DFT results

Q: What does r2SCAN give for GaCuAu2 (P4/mmm, No. 123)?
A: The resistivity times mean free path along worst axis is 10.1 ×10⁻¹⁶ Ω m².